DFT results

## CaCo2O4 in I4_1/a
r2SCAN+U results
mean Bader basin volume V_Bader of Ca: 11.2 Å^3
mean Bader basin volume V_Bader of Co: 8.9 Å^3
mean Bader basin volume V_Bader of O: 12.1 Å^3

## Ag5Zn2Al2 in P-1
r²SCAN results
mean Bader basin volume V_Bader of Ag: 19.0 Å^3
mean Bader basin volume V_Bader of Zn: 14.3 Å^3
mean Bader basin volume V_Bader of Al: 12.0 Å^3